DFT (LDA) predicts that a Cd3Mg2Se2Te3(100) slab [Imm2] (6.7 Å film) (remark: doubtful: it includes the strain energy of another functional's geometry) has a surface formation energy of 0.5 J m-2.

DFT-r2SCAN gives the (110) surface of Hf2FeIn [P4/mmm] (4.3 Å film) a surface formation energy of 1.5 J m-2.

Stillinger-Weber (force field) gives a Zn4HgSeTe4(010) slab [Cm] (8.6 Å film) a surface formation energy of 0.7 J m-2.

PET-MAD-S 1.6 (machine-learned potential) gives the (110) surface of thorium monoantimonide (ThSb) [Pm-3m] (8.1 Å film) a surface formation energy of 0.8 J m-2.

DFT-PBEsol predicts that the (10-10) surface of lithium selenoindate (LiInSe2) [R-3m] (7.9 Å film) has a surface formation energy of 0.8 J m-2.

DFT-PBEsol gives a γ-Ni3Mo(001) slab (13.2 Å film) a surface formation energy of 3.0 J m-2.

DFT-r2SCAN predicts that a Sc6As2S(010) slab [C2/m] (7.4 Å film) has a surface formation energy of 1.4 J m-2.

BEEF-vdW gives a Zn2CuY3(110) slab [P4/mmm] (9.8 Å film) (remark: doubtful: it includes the strain energy of another functional's geometry) a surface formation energy of 1.1 J m-2.

r²SCAN+D3(BJ) predicts that an AuBa2Sb(110) slab [Fm-3m] (5.7 Å film) has a surface formation energy of 0.6 J m-2.

N12 gives the (110) surface of SnPtS2Te2 [Imm2] (10.8 Å film) (remark: doubtful: it includes the strain energy of another functional's geometry) a surface formation energy of 0.3 J m-2.

DFT-r2SCAN gives an Al2In(11-20) slab [P-3m1] (4.5 Å film) a surface formation energy of 0.6 J m-2.

DFT-PBEsol gives a PdPt4Ti5(110) slab [P4/mmm] (3.9 Å film) a surface formation energy of 2.3 J m-2.

DFT-r2SCAN predicts that a Mo8WTa2(100) slab [C2/m] (15.5 Å film) has a surface formation energy of 3.4 J m-2.

SCAN gives the (010) surface of aluminum orthoniobate (AlNbO4) [P2_12_12] (9.9 Å film) (remark: doubtful: it includes the strain energy of another functional's geometry) a surface formation energy of 1.3 J m-2.

PET-OMAD-S (machine-learned potential) predicts that a Ga3InPSb3(010) slab [P1] (10.7 Å film) has a surface formation energy of 0.5 J m-2.

DFT-PBEsol gives a VTi3O8(010) slab [Immm] (9.7 Å film) a surface formation energy of 0.8 J m-2.

DFT-PBEsol gives an Ag4RhSc5(101) slab [P4/mmm] (6.5 Å film) a surface formation energy of 1.5 J m-2.

DFT-HSE06 predicts that a Ni7Ge2Si(100) slab [I4/mmm] (7.2 Å film) (remark: doubtful: it includes the strain energy of another functional's geometry) has a surface formation energy of 1.6 J m-2.

PET-OMat-S (machine-learned potential) predicts that a MoDyB4(010) slab [Pbam] (5.8 Å film) has a surface formation energy of 2.4 J m-2.

GAM gives the (11-20) surface of Ba2PdCuP2 [P-6m2] (8.3 Å film) (remark: doubtful: it includes the strain energy of another functional's geometry) a surface formation energy of 0.6 J m-2.

mBEEF gives a Pb2SrF6(110) slab [Immm] (10.1 Å film) (remark: doubtful: it includes the strain energy of another functional's geometry) a surface formation energy of 0.3 J m-2.

DFT-HSE06 predicts that the (101) surface of Ta2NbO6 [P42/mnm] (8.6 Å film) (remark: doubtful: it includes the strain energy of another functional's geometry) has a surface formation energy of 1.6 J m-2.

Measurements on ZrO2 (monoclinic, P21/c) find a mean surface energy of 1.9 J/m² (surface enthalpy, derived from calorimetric data). DFT (LDA) predicts that the (010) surface of ZrO2 [C2/m] (11.8 Å film) (remark: doubtful: it includes the strain energy of another functional's geometry) has a surface formation energy of 1.5 J m-2.

DFT-HSE06 gives a RbClF(100) slab [I4/mmm] (7.9 Å film) a surface formation energy of 0.3 J m-2.